With rev-vdW-DF2, we obtain for hexagonal V2Cl3Br3 in P-62m a density of states within about 0.4 eV of the Fermi level of 0.619 states/eV per atom, a spin polarisation near the Fermi level of 82.78 % and a largest spin moment on one atom of 1.865 μB. Calculations on monoclinic Ba3Sr3SnPb2Ge3 in C2 with TM yield a density of states within about 0.4 eV of the Fermi level of 0.461 states/eV per atom. With optPBE-vdW, we obtain for neutral W_i in tetragonal Cs2WClBr5 in I4mm (calculated in a cell of 36 atoms) a density of states within about 0.4 eV of the Fermi level of 0.755 states/eV per atom. Calculations on orthorhombic TaW2B4 in Immm with HISS yield a density of states within about 0.4 eV of the Fermi level of 0.251 states/eV per atom. Calculations on La_Sr in orthorhombic SrPd2Ga5 in Immm (site fraction 1/4) with r²SCAN yield a density of states within about 0.4 eV of the Fermi level of 0.291 states/eV per atom. With r2SCAN+rVV10, we obtain for Co_Rh (5-fold site) in tetragonal La2Rh3ZnSi4 in P-4m2 (site fraction 1/12) a density of states within about 0.4 eV of the Fermi level of 0.575 states/eV per atom. With vdW-DF-cx, we obtain for neutral Mn_Nb (site 4 of 5) in tetragonal Nb14WMn in P4/mmm (calculated in a cell of 32 atoms) a density of states within about 0.4 eV of the Fermi level of 1.177 states/eV per atom. With PBEsol, we obtain for a neutral N interstitial in HfTi3C2 in P63/mmc (48-atom cell) a density of states within about 0.4 eV of the Fermi level of 0.570 states/eV per atom. Calculations on Y2Ag2MgGa2 in C2/m with SG4 yield a density of states within about 0.4 eV of the Fermi level of 0.573 states/eV per atom and an energy of mixing from Y2Ag2Ga3 and Y2Ag2Mg3 in the C2/m structure of -19.97 meV/atom. With PBEsol, we obtain for tetragonal VPt8 in I4/mmm a density of states within about 0.4 eV of the Fermi level of 1.017 states/eV per atom. With PBEsol, we obtain for LaTi14Se12 in Cm a density of states within about 0.4 eV of the Fermi level of 0.800 states/eV per atom. Calculations on tetragonal Sr8Pd5Au in I-4 with TASK yield a density of states within about 0.4 eV of the Fermi level of 0.415 states/eV per atom. With HSE06, we obtain for rhombohedral Hf2CN in R3m a density of states within about 0.4 eV of the Fermi level of 0.266 states/eV per atom. With HISS, we obtain for Nb_Hf in monoclinic ScHf2Co4Si4 in C2/m (site fraction 1/6) a density of states within about 0.4 eV of the Fermi level of 0.325 states/eV per atom. With LDA, we obtain for cubic ZrCoNiZn in F-43m a density of states within about 0.4 eV of the Fermi level of 0.745 states/eV per atom. With HISS, we obtain for neutral Va_Te (site 2 of 2) in triclinic Y6Sb2AsTe3 in P-1 (calculated in a cell of 36 atoms) a density of states within about 0.4 eV of the Fermi level of 0.329 states/eV per atom. Calculations on a neutral Te vacancy (site 3 of 4) in W2TiMoTe8 in P1 (24-atom cell) with HSE06 yield a density of states within about 0.4 eV of the Fermi level of 0.303 states/eV per atom. With r²SCAN, we obtain for Hf_Sc (next to 1 Cu and 7 Pd) in trigonal Sc3Pd2Cu in P-3m1 (site fraction 1/18) a density of states within about 0.4 eV of the Fermi level of 0.676 states/eV per atom. Calculations on CaNi4O8 in R-3m with MN15-L yield a density of states within about 0.4 eV of the Fermi level of 0.322 states/eV per atom, a spin polarisation near the Fermi level of -38.90 % and a largest spin moment on one atom of 1.859 μB. With BEEF-vdW, we obtain for Te_Se (site 2 of 5) in trigonal Nb2Mo2S3Se5 in P3m1 (site fraction 1/15) a density of states within about 0.4 eV of the Fermi level of 0.447 states/eV per atom. With PBEsol, we obtain for Sb_Ga in rock-salt gallium telluride (site fraction 1/16) a density of states within about 0.4 eV of the Fermi level of 0.391 states/eV per atom. With vdW-DF, we obtain for Zn substituting for Cu in CuHf2Bi3 in P-4m2 (1 in 4) a density of states within about 0.4 eV of the Fermi level of 0.555 states/eV per atom. Calculations on triclinic La4InCl5 in P-1 with HISS yield a density of states within about 0.4 eV of the Fermi level of 0.358 states/eV per atom. Calculations on neutral Ta_Ru (next to 4 Ta and 4 Ti) in trigonal Ti3Ta2NbRu6 in P-3m1 (calculated in a cell of 36 atoms) with r2SCAN+D3(BJ)-ATM+SOC yield a density of states within about 0.4 eV of the Fermi level of 0.747 states/eV per atom. Calculations on rhombohedral LaCuO3 with HSE06 yield a density of states within about 0.4 eV of the Fermi level of 0.184 states/eV per atom. Calculations on F substituting for N in V3Ga2N in P4132 (1 in 4) with PBEsol yield a density of states within about 0.4 eV of the Fermi level of 0.714 states/eV per atom. Calculations on a neutral S vacancy in TlYbS2 in R-3m (28-atom cell) with PBEsol yield a density of states within about 0.4 eV of the Fermi level of 0.324 states/eV per atom. With PBEsol, we obtain for monoclinic Ir9FeSn8 in Cm (long dopant–dopant distance) a density of states within about 0.4 eV of the Fermi level of 0.519 states/eV per atom, a spin polarisation near the Fermi level of -2.74 %, a net spin moment of the cell of 7.644 μB, a largest spin moment on one atom of 3.102 μB and an interaction energy of the pair (negative for attraction) of 0.054 eV. With r2SCAN+D3(BJ), we obtain for Sb_Te in CdI2-type hafnium ditelluride (site fraction 1/18) a density of states within about 0.4 eV of the Fermi level of 0.203 states/eV per atom. Calculations on orthorhombic Pd3Bi in Pmma with PBEsol yield a density of states within about 0.4 eV of the Fermi level of 0.531 states/eV per atom. With TASK, we obtain for tetragonal Hf2CrIn in P4/mmm a density of states within about 0.4 eV of the Fermi level of 0.566 states/eV per atom. Calculations on a neutral C interstitial in W4C3 in R-3m (28-atom cell) with rev-vdW-DF2 yield a density of states within about 0.4 eV of the Fermi level of 0.472 states/eV per atom.